Calculated properties

## W(110) (clean surface), isopropoxodimethylaluminium adsorbed on a full inhibitor layer of aniline (bound by aniline → C6H6N* + ½ H2; 2.0 per nm²), A = 1.48 nm², P = 10 Pa
transition-state theory on optB88-vdW//r2SCAN+rVV10 results
remark: not checked against measurements; with estimated vibrations
log10 of the equilibrium fractional coverage by the intact molecule, ignoring reactions (250 °C): -1.5